DFT results

rhombohedral BiSbBr6 (R3); DD-RSH-CAM with spin-orbit coupling; theoretical band gap: 3.17 eV